First-principles data

| compound | system | functional | remark | ω_harm [cm⁻¹] |
|---|---|---|---|---|
| OH-terminated α-cristobalite SiO₂(101) with 4.9 single Si-OH groups per nm² | band of the Si-O stretch of OH bonded to Si (mixed with the bend of OH bonded to Si; motion of the slab's own bonds; the lower in wavenumber of 2 such; one mode per cell) at the reacting site before the step O-MoCl4* + H2O → O-MoCl3(OH)* + HCl (earlier: MoCl5 binds at O-H and loses Cl as HCl), 1.6 nm² cell | DFT (PBEsol) | such values missed their lab check in r2SCAN+rVV10 | 898 |